Crystal & Symmetry & Case & Theory & Remark & Result \\
\hline
reduced-density amorphous InGaZnO4 (ρ = 4.75 g cm⁻³) & - & 12 O atoms (those within 4 Å of the defect) at an O vacancy (charge 0; the missing O was bonded to 2 In, 1 Ga and 1 Zn; nearest metals Ga at 2.0 Å, Zn at 2.5 Å, In at 2.6 Å, In at 2.9 Å and Zn at 3.3 Å) & r2SCAN & not checked against measurements; a learned potential made the glass & mean initial-state O 1s binding-energy shift (relative to the same atoms without the defect) -0.02 eV \\
wurtzite GaN & P63mc & Ge on N's site, charge +2, spin 3/2, about C3v symmetry, nucleus: N with 4 Ga at 1.90 to 1.96 Å, 3.32 Å from the atom with the most spin, mean of 3 alike & r²SCAN on HSE06 geometries & in a test radical the isotropic part was over 25% off the all-electron value & isotropic ¹⁴N hyperfine coupling a 3.79 MHz; axial ¹⁴N hyperfine coupling b (A∥ = a + 2b) 1.51 MHz \\